DFT results

Q: What does HSE06 give for Cd2Be3Se5 (space group C2)?
A: The computed smallest direct gap is 3.15 eV and the computed E_gap with SO coupling is 3.02 eV.

Q: What does HSE06 give for Mg2CdO3 (space group P-3m1, no. 164)?
A: The computed smallest direct gap is 3.83 eV and the computed E_gap with SO coupling is 3.65 eV.

Q: What does HSE06 give for GdAg24InAl6F48 (space group P1, no. 1)?
A: The computed smallest direct gap is 2.82 eV.

Q: What does HSE06 give for MgNiO3 (space group R-3, no. 148)?
A: The computed smallest direct gap is 3.19 eV.